We ran DFT-r2SCAN on the (001) surface of Ti3Ta3Si4 (Amm2) (ending in half a plane of Si over Ti2Si2 and, on the other side, ending in half a plane of Si over Ti) and found that its average surface energy is 2.69 J m-2 and its average tensile surface stress (τ_11 + τ_22)/2 is 2.7 N/m.